{"formula": "FeSeS", "sg": "P21/c", "case": "(010) surface, 5.5 Å film", "xc": "TASK", "VBM depth below vacuum [eV]": 4.68}
{"formula": "Zr₄S₅SeTe₂", "sg": "Pm, monoclinic", "case": "2D sheet, 1 monolayer", "xc": "r²SCAN+SOC", "VBM depth below vacuum [eV]": 5.29}